DFT results

SrCaRu2O6 (I-42m) by DFT (r2SCAN) (remark: doubtful: it includes the strain energy of another functional's geometry) → energy of mixing from SrRuO3 and CaRuO3 in the I4/mcm structure -11.87 meV/atom